First-principles data

With rev-vdW-DF2//r2SCAN+rVV10, we obtain for the reaction H* + H* → H2(g) (recombinative desorption; both atoms leave one Si atom) with both atoms from the first of two neighbouring top atoms that aren't dimerised (SiH-H and SiH-H) on H-passivated Si(001)-(2×1) with −3.0% biaxial in-plane strain (2.22 nm² surface cell) (remark: r2SCAN+rVV10 missed its lab check on barriers) an Ea,fwd, largest local-minimum-to-saddle rise of 1.84 eV and a reverse activation energy, taken as the largest rise from a minimum to a saddle point of 0.48 eV.
With RPBE//r2SCAN+rVV10, we obtain for the reaction O-GaMe2* + MeNH2 → O-GaMe(NHMe)* + CH4 (co-reactant's ligand exchange; following O-H* + GaMe3 → O-GaMe2* + CH4; the grafted Ga is bonded to one O and one OH of the surface) on hydroxylated α-cristobalite SiO2(101) (single silanols, 4.9 OH/nm²) (1.63 nm² supercell) (remark: r2SCAN+rVV10 missed its lab check on barriers) a ΔE‡ relative to the adsorbed reactants of 1.31 eV, an E(TS) − E(separated reactants) of 0.57 eV and a reverse barrier height measured from the adsorbed product state of 1.00 eV.
Calculations on the reaction N-H* + InCp → N-In* + CpH (first ligand exchange) on (0001) face of β-Si3N4 bearing 6.0 NH2 and 6.0 NH per 100 Å² (1.50 nm² supercell) with r2SCAN+rVV10 (remark: this method missed its lab check on barriers) yield a ΔE‡ relative to the adsorbed reactants of 1.15 eV, an E(TS) − E(separated reactants) of 0.71 eV, a reverse barrier height measured from the adsorbed product state of 0.25 eV and an overall energy barrier including desorption (largest rise from any state to a subsequent one) of 1.37 eV.
With RPBE//r2SCAN+rVV10, we obtain for the reaction GeH3Cl(g) → GeH3* + Cl* (dissociative adsorption; GeH3 goes to the Ge rest atom and Cl to the Ge adatom) at an adatom and the nearest rest atom (bare Ge and bare Ge) on unpassivated Ge(111)-2×2 surface with germanium adatoms (1.66 nm² surface cell) (remark: r2SCAN+rVV10 missed its lab check on barriers) an activation energy with respect to the adsorbed reactant of 0.24 eV, an apparent barrier referenced to separated reactants of 0.43 eV, a reverse activation energy of 1.17 eV and an effective energy barrier (largest climb from any state to any later state on the path) of 0.43 eV.
With RPBE//r2SCAN+rVV10, we obtain for the reaction NH3(g) → NH2* + H* (dissociative adsorption; NH2 goes to the Ge atom and H to the Sn atom) at the two atoms of one dimer (bare Ge and bare Sn) on unpassivated, adsorbate-free Ge(001) surface, 2×1 (2.56 nm² surface cell) (remark: r2SCAN+rVV10 missed its lab check on barriers) an activation energy with respect to the adsorbed reactant of 1.81 eV, an apparent barrier referenced to separated reactants of 1.15 eV and a reverse activation energy of 1.08 eV.